DFT results

compound & case & method & remark & ruthenium 3d5/2 electron binding energy below the Fermi level after calibration against a single experimental peak [eV] & Ru 3d5/2 CLS relative to the substrate component [eV] & Ru 3d5/2 BE shift from the substrate line (initial-state part only) [eV] & final-state term of ΔE$_B$(Ru 3d5/2) relative to the substrate peak [eV] \\
\hline
bare Ru(0001) & surface Ru atom (bonded to 9 Ru, and to 2 C of the adsorbate; level with the adsorbate-free surface's top heavy atom) beside reacted PhSH (split into C6H5S (on Ru) and H (on Ru)), coverage 0.99 per nm² & r2SCAN ΔSCF on r2SCAN+rVV10 geometries & its lab check passed, but had no case like this; other products may be lower & 279.74 & -0.26 & -0.25 & -0.01 \\